intermetallic MoRuNi [No. 11] by DFT (PBEsol) => bulk modulus 286 GPa
In2PSb [No. 122] by r2SCAN meta-GGA => bulk modulus 54 GPa
lead telluride (PbTe3) [No. 129] by DFT (PBEsol) => bulk modulus 50 GPa
intermetallic Sc5ZrIn4 [No. 123] by MACE-MPA-0 (machine-learned potential) (remark: doubtful: it relaxed to a cell whose proportions differ from the given one's by over 8%) => bulk modulus 65 GPa
La4Ru4SnGeSi2 [I4mm] by HSE06 hybrid DFT => bulk modulus 71 GPa
intermetallic CrPt5 [No. 123] by PET-OMat-S (machine-learned potential) => bulk modulus 219 GPa
Ga3BNP3 [No. 8] by MACE-MPA-0 (machine-learned potential) => bulk modulus 79 GPa
intermetallic HfTiAg10 [No. 139] by r2SCAN meta-GGA => bulk modulus 108 GPa
Ba3SrCu2As2O2 [No. 6] by MACE-MPA-0 (machine-learned potential) => bulk modulus 50 GPa
yttrium scandium silver sulfide (Y2ScAg3S6) [No. 157] by DFT (PBEsol) => bulk modulus 74 GPa
Fe6GaSi [P4/mmm] by PET-OMat-S (machine-learned potential) => bulk modulus 152 GPa
CdHgZn2Te4 [Pm] by Stillinger-Weber (force field) => bulk modulus 48 GPa
cesium cadmium arsenide (CsCdAs) [No. 129] by DFT (PBEsol) => bulk modulus 21 GPa
intermetallic MnFeAl2 [No. 225] by DFT (PBEsol) => bulk modulus 169 GPa
Ag3AuSn [Cm] by r2SCAN meta-GGA => bulk modulus 83 GPa
IrCo2Ga [F-43m] by DFT (PBEsol) => bulk modulus 233 GPa
zirconium cobalt germanide (Zr2CoGe2) [No. 12] by SevenNet-l3i5 (machine-learned potential) => bulk modulus 142 GPa
AgAlSiTe4 [No. 82] by r2SCAN meta-GGA => bulk modulus 32 GPa
K2Pb2Ge2O7 [No. 147] by MACE-MPA-0 (machine-learned potential) => bulk modulus 38 GPa
Na2HgSnSe4 [I-4] by PET-OMAD-S (machine-learned potential) => bulk modulus 24 GPa
zirconium aluminum oxide (Zr3AlO) [No. 63] by PET-OMat-S (machine-learned potential) => bulk modulus 128 GPa
Pt3Pd3Ge2Si [P-6] by DFT (PBEsol) => bulk modulus 201 GPa
intermetallic Zr2AuAg [No. 99] by DFT (PBEsol) => bulk modulus 134 GPa
intermetallic NbCo2Cu [No. 225] by PET-OMat-S (machine-learned potential) => bulk modulus 200 GPa